Simulation summary

compound & space group & system & functional & remark & result \\
\hline
C54 TiSi2 & Fddd & (001) surface, 6.4 Å film & WC & - & density of electronic states g(E) within roughly 0.2 eV on either side of the Fermi level 0.923 states/eV per atom \\
2H-silver & - & - & DFT-PBE & - & density of electronic states g(E) within roughly 0.2 eV on either side of the Fermi level 0.293 states/eV per atom; avg. Fermi velocity vF 13.16 10⁵ m/s \\
BiTaS4 & Cm & 2D sheet, number of layers: 3 & DFT-r2SCAN & doubtful: the cells may differ in a second way, such as a distortion that only some of them made, so their differences needn't come from the stated change & density of electronic states g(E) within roughly 0.2 eV on either side of the Fermi level 0.240 states/eV per atom \\
Al3Ag & - & (111)-oriented slab, roughly 9 Å in thickness, outermost Ag sites occupied by In & DFT-PBE & doubtful & density of electronic states g(E) within roughly 0.2 eV on either side of the Fermi level 0.445 states/eV per atom \\